1. interstitial H near the interface of amorphous Al2O3 on amorphous Si3N4, 1.1 Å into the amorphous Si3N4 from interface 2, bonded to 1 O at charge +1, bonded to 1 Al + 1 Si at charge -1: HISS (remark: one site in one model; shallow levels aren't counted; its depth differs with its charge) stable charge with the Fermi level at the VBM of amorphous Si3N4 1 e, stable charge with the Fermi level at the CBM of amorphous Si3N4 -1 e